{"formula": "PtAl", "sg": "P2_13", "xc": "PBEsol + non-self-consistent spin-orbit coupling on rescaled r2SCAN geometries", "remark": "not checked against measurements", "area-normalized bulk ballistic conductance G_bal/A along [110] at room temperature [×10¹⁵ S/m²]": 0.199}
{"formula": "the aqueous cleavage of the Si-N bond of SiF3-NHSiH3 (a cluster model of silicon nitride) by two HF", "case": "3 further explicit waters, etchant at 1 mol/L, its parts already together, associative path", "xc": "ωB97M-V/C-PCM//B3LYP-D4", "remark": "this method missed its lab check; the change with temperature is unreliable; rough, as its top isn't a saddle; ωB97M-V's Si-N barriers are far below those from measured etch rates", "log10 of the Eyring rate constant per bond (s⁻¹) at 80 °C and 1 M preassociated etchant": 4.9}
{"formula": "Ga2O3 (amorphous)", "case": "O atom (bonded to 4 Ga; to 3 Ga without the defect; 3.91 Å from the defect) at an O vacancy holding one H (charge +1; as H on metal; the missing O was bonded to 3 Ga; nearest metals Ga at 1.7 Å, Ga at 2.0 Å, Ga at 2.0 Å, Ga at 2.9 Å and Ga at 3.1 Å)", "xc": "HSE06 on r2SCAN geometries", "remark": "such values missed their lab check; a learned potential made the glass", "C_Q(¹⁷O) [MHz]": -3.34}
{"formula": "the gas-phase reaction Te(NEt2)2 → Te(NEt2) + NEt2", "xc": "ωB97M-V//PBE0-D3(BJ)", "remark": "not checked against measurements", "bond dissociation enthalpy (BDE) at 298 K [kJ/mol]": 165.1, "Gibbs free energy change of the reaction at 298 K and 1 bar [kJ/mol]": 105, "Gibbs free energy change of the reaction at 500 K and 1 bar [kJ/mol]": 63, "Gibbs free energy change of the reaction at 700 K and 1 bar [kJ/mol]": 23}